DFT results

Formula & Symmetry & Case & Theory & Remark & Result & experiment \\
\hline
TaRuPt4 & F-43m, cubic & - & GGA-PBEsol & - & bulk modulus B 273 GPa & - \\
Bi4Se4ICl3 & Cm, monoclinic & - & r2SCAN+D3(BJ) & - & mass per unit volume 6.107 g/cm3; mean nearest-neighbour distance 2.890 Å; a 26.53 Å; unit cell dimension b 4.133 Å; c 7.130 Å; interaxial angle β in the conventional cell 105.6 degrees & - \\
Be2Zn3Se4Te & R3m & -2% biaxial strain in the (11-20) plane & SevenNet-0+D3(BJ) (machine-learned potential) & without LO-TO splitting & highest phonon wavenumber at q = 0 (without LO–TO splitting) 536 1/cm & - \\
Hf2GeS4Se2 & Cm & -1.5% uniaxial strain along [010], other dimensions held & r2SCAN+D3(BJ) & - & lowest optical-branch frequency at the BZ center (negative for an imaginary mode) 57.72 1/cm & - \\
Pd4Se & P-421c, tetragonal & -3% biaxial strain in the (001) plane & SCAN+rVV10 & - & computed electronic band gap 0.00 eV & unstrained Pd4Se (P-421c): band gap 0 eV (a metal, no gap) \\
SrC2 & C2/m, monoclinic & - & vdW-DF3-opt1 & - & lowest optical-branch frequency at the BZ center (negative for an imaginary mode) 61.87 1/cm & - \\
PtNi2Si3 & P4/mmm, tetragonal & - & BEEF-vdW & - & density of electronic states g(E) within roughly 0.2 eV on either side of the Fermi level 0.308 states/eV per atom & - \\
TaPt & P4/mmm, tetragonal & - & MACE-MPA-0 (machine-learned potential) & - & lowest optical-branch frequency at the BZ center (negative for an imaginary mode) 95.38 1/cm & - \\
Sn4S7Se & R3m & - & PET-OMat-S (machine-learned potential) & - & elastic stiffness coefficient c44 22.30 GPa; ν (Hill average) 0.222; polycrystalline longitudinal sound velocity 4.035 km/s; isotropic aggregate V_S 2.411 km/s; Debye temperature (elastic) 272.9 K & - \\
Cd2MnS3 & P63mc, hexagonal & - & PBE0 & not the ground state & computed electronic band gap 2.64 eV & - \\
LuBiO2S & P3m1, trigonal & - & r2SCAN meta-GGA & - & harmonic mean of the directional hole effective masses 0.626 mₑ & - \\
Ga5P4Sb & Imm2, orthorhombic & -0.5% biaxial strain in the (100) plane & GFN1-xTB (tight binding) & - & energy difference ΔE with respect to the unstrained lattice 0.504 meV atom⁻¹; average in-plane stress (tensile positive) -0.693 GPa & - \\
Mg2SeTe & R-3m, rhombohedral & - & optB88-vdW & - & harmonic mean of the directional hole effective masses 0.310 mₑ; G_VRH 38.48 GPa; polycrystalline Young's modulus (Hill) 93.59 GPa; elastic stiffness coefficient c11 104.7 GPa; elastic stiffness coefficient c12 29.51 GPa & - \\
HfNi2Si2 & I4/mmm & - & SG4 & - & density of electronic states g(E) within roughly 0.2 eV on either side of the Fermi level 0.525 states/eV per atom & - \\
Sr2N2F & C2/c, monoclinic & - & HSE06 hybrid DFT & - & lowest optical-branch frequency at the BZ center (negative for an imaginary mode) 93.42 1/cm & - \\
Rb2Na3LiH6 & C2, monoclinic & - & GGA-PBEsol & - & electron effective mass m* 0.66 mₑ & - \\
TeP2O6F2 & P-3, trigonal & -0.5% biaxial strain in the (0001) plane & rVV10 & - & volume 14.5 A^3/atom & - \\
AuAlSiSe4 & I-4 & - & GGA-PBEsol & without LO-TO splitting & highest phonon wavenumber at q = 0 (without LO–TO splitting) 416 1/cm & - \\
ZrNbAl & P63/mmc, hexagonal & - & GGA-PBEsol & - & elastic stiffness coefficient c33 318.8 GPa; elastic stiffness coefficient c44 55.37 GPa; ν (Hill average) 0.288; polycrystalline longitudinal sound velocity 5.979 km/s; isotropic aggregate V_S 3.262 km/s; Debye temperature (elastic) 411.1 K & - \\
TiCoBi & F-43m & - & HSE06 hybrid DFT & - & computed minimum direct band gap 2.221 eV; harmonic mean of the directional hole effective masses 0.552 mₑ & - \\
LiLuNiSn & F-43m, cubic & -1% biaxial strain in the (001) plane & GGA-PBEsol & without LO-TO splitting & highest phonon wavenumber at q = 0 (without LO–TO splitting) 394 1/cm & - \\
Ruddlesden-Popper Ba2ZrO4 & I4/mmm, tetragonal & at 12 GPa & SOGGA & - & low-frequency dielectric constant 31.1 & - \\
Ni2AuSn2 & P3m1, trigonal & at 6 GPa & mBEEF & - & density of electronic states g(E) within roughly 0.2 eV on either side of the Fermi level 0.365 states/eV per atom & - \\
InAl4P5 & R3m, rhombohedral & -0.5% biaxial strain in the (0001) plane & PET-OMAD-S (machine-learned potential) & - & volume 21.2 A^3/atom & - \\